[hybrid DFT (HSE06)] monoclinic HfO2, defect pair of a H interstitial and a Ta-for-Hf substitution, charge -1, spin 1/2, about C1 symmetry, nucleus: Ta with 1 H at 1.79 Å and 7 O at 2.07 to 2.31 Å, part of the defect and with the most spin (remark: transition-metal guests' couplings missed their lab check; much of the isotropic part may be the PAW potential's error; the PAW potential made test molecules' isotropic parts too large; the orbital term is left out, and may be large; the isotropic part lacks core polarization; in a test radical the isotropic part was over 25% off the all-electron value): A(¹⁸¹Ta) principal component (smallest in magnitude) = -420 MHz, ¹⁸¹Ta principal hyperfine constant of second-largest magnitude = -478 MHz, ¹⁸¹Ta hyperfine tensor principal value of largest magnitude = -659 MHz
[hybrid DFT (HSE06)] HfZrO4 in Pc, Ta on Hf's site next to Y on Hf's site, polar orthorhombic phase, Hf and Zr in alternate (001) planes, charge +1, spin 1/2, about C1 symmetry, nucleus: Ta with 7 O at 1.93 to 2.20 Å, part of the defect, 4.32 Å from the atom with the most spin (remark: transition-metal guests' couplings missed their lab check; a lower, rearranged state exists; the PAW potential made test molecules' isotropic parts too large; the isotropic part lacks core polarization; in a test radical the isotropic part was over 25% off the all-electron value): A(¹⁸¹Ta) principal component (smallest in magnitude) = -0.06 MHz, ¹⁸¹Ta principal hyperfine constant of second-largest magnitude = 0.14 MHz, ¹⁸¹Ta hyperfine tensor principal value of largest magnitude = 1.11 MHz
[hybrid DFT (HSE06)] monoclinic ZrO2 in P2_1/c, #14, defect pair of a Ta-for-Zr substitution and a La-for-Zr substitution, charge -1, spin 1/2, about C1 symmetry, nucleus: Ta with 7 O at 1.99 to 2.25 Å, part of the defect and with the most spin (remark: transition-metal guests' couplings missed their lab check; much of the isotropic part may be the PAW potential's error; the PAW potential made test molecules' isotropic parts too large; the orbital term is left out, and may be large; the isotropic part lacks core polarization; in a test radical the isotropic part was over 25% off the all-electron value): A(¹⁸¹Ta) principal component (smallest in magnitude) = -319 MHz, ¹⁸¹Ta principal hyperfine constant of second-largest magnitude = -421 MHz, ¹⁸¹Ta hyperfine tensor principal value of largest magnitude = -566 MHz